Simulation summary

We ran HSE06 on a nearest-neighbor H<sub>i</sub>–Va<sub>C</sub> pair in cubic diamond (C) (charge -1, spin 1, about C3v symmetry, nucleus: C with 4 C at 1.54 to 1.55 Å, 2.44 Å from the atom with the most spin, mean of 6 alike) and found that its isotropic ¹³C hyperfine coupling constant is 14.4 MHz, its ¹³C anisotropic hyperfine parameter b (A∥ = a + 2b) is 2.00 MHz, its atomic spin population (Voronoi partitioning) is 0.030 electrons, its net s-electron spin within the atom's projector augmented-wave sphere is 0.004 electrons and its atomic p spin population ρ<sub>p</sub> (PAW sphere) is 0.019 electrons. We ran HSE06 on r²SCAN geometries on a Ga atom (bonded to 4 O; 3.58 Å from the defect) at interstitial H (charge -1; as a hydroxyl; nearest metals Zn at 2.7 Å, In at 2.7 Å, Ga at 3.0 Å, Ga at 3.1 Å and In at 3.2 Å) in a-InGaZnO<sub>4</sub> (low density, 5.24 g/cc) (remark: such values missed their lab check; a learned potential made the glass; metals trap two of the electrons, and in HSE06 such forms are almost never as stable as charge +1; includes a lasting rearrangement of the glass; the sign means little, as η is near 1) and found that its ⁷¹Ga quadrupolar coupling constant C_Q is -18.7 MHz. We ran CCSD(T)//ωB97X-D3(BJ) on O⁻ formation from gaseous MnOBr by electron-induced ion-pair dissociation, leaving MnBr⁺ (remark: not checked against measurements) and found that its thermochemical threshold at 0 K is 10.35 eV. We ran r²SCAN-D4/SMD//B3LYP-D4 on the Si-O bond-breaking reaction of the SiON model cluster SiF<sub>3</sub>-OSi(NH<sub>2</sub>)<sub>3</sub> by acid hydrolysis with H<sub>3</sub>O⁺ as the aqueous etchant (3 further explicit waters, etchant at 1 mol/L, associative path) (remark: this method missed its lab check; in ωB97M-V/SMD it lies below a neighboring minimum, so is no barrier from that side) and found that its TS2 free energy referenced to the free reactants (H-transfer step, T = 25 °C) is -23.7 kJ mol⁻¹. We ran detailed balance with unit sticking on optB88-vdW//rev-vdW-DF2 on ZnF<sub>2</sub> on Ru(0001) (remark: the same calculation in rev-vdW-DF2 missed its lab check on binding energies) and found that its log10 of the desorption rate constant in s⁻¹ at 200 °C is -3.9, its log10 of the desorption rate constant in s⁻¹ at 300 °C is -0.5 and its log10 of the desorption rate constant in s⁻¹ at 400 °C is 1.8. When missing O atom near the interface of an Al<sub>2</sub>O<sub>3</sub> film on Ge(001) (0.4 Å into the amorphous Al2O3 from interface 1, the upper (001) face of Ge against Al2O3, total charge 0, reaction: among the atoms of the O vacancy + H2, a step that breaks Ge-H, Ge-H and Al-O and forms Ge-H, Ge-H, Ge-O, O-Al, Al-O and Al-H) is calculated with HSE06 + transition-state theory with a kT/h prefactor (remark: one path at one site in one model; a more direct path may be much lower; not checked against measurements), the decadic logarithm of the forward rate constant in 1/s, corrected for zero-point energy, at 125 °C is -3.0, the decadic logarithm of the forward rate constant in 1/s, corrected for zero-point energy, at 400 °C is 3.7, the log10 k<sub>r</sub> (s⁻¹, ZPE-corrected, T = 125 °C) is 4.0 and the log10 k<sub>r</sub> (s⁻¹, ZPE-corrected, T = 400 °C) is 7.9. We ran PBEsol ΔSCF on r²SCAN+rVV10 geometries on a C atom (bonded to H and 2 C; one of 3 alike) of intact adsorbed pyridine on α-cristobalite-type SiO<sub>2</sub>(101) with a surface fluorine concentration of 4.9 × 10¹⁸ atoms m⁻² (coverage 0.61 per nm²) (remark: not checked against measurements) and found that its core-level C 1s binding-energy shift (relative to C bonded to H and 2 C in gaseous pyridine, 1.39 and 1.39 Å from its heavy neighbours) is 0.93 eV. When wurtzite-type AlN with Sc substituting 50% of the cations in c-axis-oriented columns (stress-free, Al24Sc24N48 cell, uniform polarization reversal through the layered hexagonal structure) is calculated with HSE06 on r²SCAN+rVV10 geometries (remark: not checked against measurements), the polarization switching barrier is 37.3 meV per formula unit.